LiTi₂N₃ (Immm) by first-order quasi-harmonic phonons in HSE06 (with r2SCAN's k-mesh correction) => volume at 300 K with vibrations by HSE06 9.32 Å³ per atom, share of the positive part of the expansion at 300 K that modes with a negative Grüneisen parameter cancel, by HSE06 0.00 %